Computed values

Compound; System; Theory; Remark; Electron-impact ionization rate constant (Maxwellian EEDF, Te = 2 eV) [m³/s]; Electron-impact ionization rate constant (Maxwellian EEDF, Te = 3 eV) [m³/s]; Electron-impact ionization rate constant (Maxwellian EEDF, Te = 5 eV) [m³/s]; Electron-impact ionization rate constant (Maxwellian EEDF, Te = 10 eV) [m³/s]
gaseous Ir(OMe)3; name: trimethoxoiridium; binary-encounter-Bethe (BEB) theory on G0W0 levels//ωB97X-D3(BJ); not checked against measurements; 9.7e-16; 6.1e-15; 3.3e-14; 1.6e-13
gaseous Mo(NH2)4; name: tetraamidomolybdenum; binary-encounter-Bethe (BEB) theory on G0W0 levels//ωB97X-D3(BJ); not checked against measurements; 2e-15; 9.4e-15; 4.1e-14; 1.6e-13